DFT results

1. zirconium diboride (P6/mmm), solute Au atoms, rich limits from the elemental reference phases or the onset of spontaneous vacancy formation, neglecting secondary compound phases: optB86b-vdW on r2SCAN geometries (remark: the same calculation in r2SCAN missed its lab check; may not be converged with the cell's size; this route is in doubt) Zr-rich equilibrium activation enthalpy of diffusion via V_Zr, with its most stable site as the zero of energy 12.84 eV, activation energy for Zr-vacancy-mediated diffusion at equilibrium under B-rich conditions, referenced to the most stable site 6.42 eV